Computed values

We ran GGA-PBE on the (110) surface of CsCl-type SiCo (Pm-3m) (5.9 Å film) and found that its magnetic moment is 0.01 μB/atom.
When the (001) surface of Mg2MnB6 (C2/m) (12.3 Å film) is calculated with GGA-PBEsol, the magnetic moment is 0.26 μB/atom.
When the (110) surface of Fe₅CoNi₄ (P2/m) (t_film = 6.4 Å) is calculated with GGA-PBEsol, the magnetic moment is 1.81 μB/atom.
When a two-dimensional crystal of VTaTe₄ (P2/m) (1 monolayer) is calculated with PBE+D3(BJ), the magnetic moment is 0.26 μB/atom.